DFT-PBEsol run on K2NiF4-type VSr₂O₄, (0 0 1) surface plane, slab thickness = 6.3 Å (remark: doubtful: differences from other cells or methods may come from unequal k-meshes, smearings or other settings) finished: net moment = 0.1 μB/atom
DFT-PBEsol run on Co2Pt4Ni3 [C2/m] finished: net moment = 0.8 μB/atom
DFT-HSE06 run on Ni₃Co₄ [P6₃/m], (0001) surface plane, slab thickness = 5.9 Å finished: net moment = 1.5 μB/atom
DFT-PBEsol run on Fe₆ZrGe₆ [P6/mmm], (101̄1) surface plane, slab thickness = 11.3 Å (remark: not the ground state) finished: net moment = 0.7 μB/atom
vdW-DF-C09 run on MnKRbF₆ [F4̄3m], (1 1 0) surface plane, slab thickness = 5.9 Å finished: net moment = 0.3 μB/atom
r2SCAN+rVV10 run on FeSnMgF₆ [C2], (1 0 0) surface plane, slab thickness = 10.5 Å finished: net moment = 0.4 μB/atom
DFT-PBEsol run on ErCo2Ge2 [I4/mmm], (100) surface, 7.8 Å film (remark: doubtful) finished: net moment = 0.5 μB/atom
r2SCAN+rVV10 run on RuCoV₂ [P4/mmm] finished: net moment = 0.7 μB/atom
r2SCAN+D3(BJ) run on SnRuVTi [F4̄3m], (1 1 0) surface plane, slab thickness = 8.9 Å finished: net moment = 0.8 μB/atom
DFT (LDA) run on Al₃CoRhIr [P4mm], (1 1 0) surface plane, slab thickness = 8.3 Å finished: net moment = 0.0 μB/atom
vdW-DF2 run on Ru₄Mn₂ScHf₅ [I4/mmm] finished: net moment = 0.1 μB/atom
DFT-HSE06 run on VNiO₄ [C2/m] finished: net moment = 0.2 μB/atom